Within PBE, tetragonal CaTiO$_3$ [No. 140] (-2.4% equibiaxial strain in (001)) is found to have an E(ε) − E(0) of 13.46 meV/atom and an average of the two in-plane principal stresses (tension taken as positive) of -7.870 GPa.